| compound | symmetry | system | theory | closest iron–sulfur distance, charge state +3 [Å] | closest iron–sulfur distance, charge state +2 [Å] | closest iron–sulfur distance, charge state +1 [Å] | closest iron–sulfur distance, charge state 0 [Å] |
|---|---|---|---|---|---|---|---|
| zinc-blende ZnS | F-43m | interstitial Fe | r2SCAN meta-GGA | 2.27 | 2.32 | 2.33 | 2.23 |